Simulation summary

r²SCAN+rVV10 run on initially bare Si(100), with buckled dimers (p(2×2)), after adsorbing 16.9 F per nm², 1.18 nm² cell (remark: a rebuilt layer, which a real surface needn't reach; from a provisional projection) finished: mean ICOHP per F–Si bond, added F with 1 Si neighbours = -8.68 eV, mean F-Si bond order (ICOBI) for added F bonded to 1 Si = 0.68